{"formula": "Al3Co", "sg": "Pm-3m", "xc": "PET-OMat-S (machine-learned potential)", "volume [Å^3/atom]": 14}
{"formula": "ordered Ga0.5Al0.5N", "sg": "P3m1", "xc": "HSE06@PBE", "computed band gap [eV]": 4.2}
{"formula": "AlGaNi8Y2", "sg": "Cmmm", "case": "neutral Al antisite on the Y site (Al_Y), 36-atom cell, chemical potentials of the pure elements", "xc": "r2SCAN", "remark": "doubtful: it includes the strain energy of another functional's geometry", "defect formation enthalpy ΔHf [eV]": 1.7}
{"formula": "CoFe2Ni", "sg": "Cmcm", "case": "(001) surface, 6.1 Å slab", "xc": "EAM (force field)", "γ_surf [J/m²]": 1.7}